DFT results

With PBEsol Born charges, we obtain for the cell's unreacted Si-H bonds (14, held in place) around the step H* + H* → H2(g) (with one atom from each of two neighbouring top atoms that aren't dimerised (SiH-H and GeH-H); each site atom also has an outer H) on (2×1) phase of H-covered Si(001) (2.4 nm² cell) (remark: not checked against measurements; rough, from few k-points) a total infrared stretching intensity before the reaction step, polarised perpendicular to the surface of 182 km/mol.
With PBEsol Born charges, we obtain for the cell's unreacted O-H bonds (3, held in place) around the step O-SiHCl2* + H2O → O-SiHCl(OH)* + HCl (earlier: SiHCl3 binds at O-H and loses Cl as HCl) on amorphous SiO2 with 4.1 OH per nm² (1.5 nm² cell) (remark: not checked against measurements; one small patch, and a learned potential made the glass; rough, from few k-points) a total infrared stretching intensity before the reaction step, polarised perpendicular to the surface of 58 km/mol.
Calculations on the cell's unreacted O-H bonds (15, held in place) around the step O-H* + HfCl4 → O-HfCl3* + HCl on (0001)-oriented α-Al2O3 with a hydroxylated surface (15.3 bridging OH sites/nm²) (1.4 nm² cell) with PBEsol Born charges (remark: not checked against measurements; rough, from few k-points) yield a total infrared stretching intensity before the reaction step, polarised perpendicular to the surface of 101 km/mol.
Calculations on the cell's unreacted Ge-H bonds (15, held in place) around the step GeH3* → GeH* + H2(g) (at the two atoms of one dimer (Ge-GeH3 and Ge-H)) on Ge(001)-2×1 with adsorbed H on all spectator sites (2.6 nm² cell) with PBEsol Born charges (remark: not checked against measurements; rough, from few k-points) yield a total infrared stretching intensity before the reaction step, polarised perpendicular to the surface of 329 km/mol.